Calculated properties

| compound | system | functional | remark | mean ICOHP of the intact back bonds to Rh before the modification (surface Rh bonded to 2 S of the added atoms) [eV] | mean ICOHP of the intact back bonds to Rh after the modification (surface Rh bonded to 2 S of the added atoms) [eV] |
|---|---|---|---|---|---|
| initially bare Rh(100), after adsorbing 10.5 S per nm² | 1.15 nm² cell | r²SCAN+rVV10 | a rebuilt layer, which a real surface needn't reach; from a provisional projection; its electronic state is in doubt; r2SCAN+rVV10's magnetism here may be an artefact | -1.29 | -1.03 |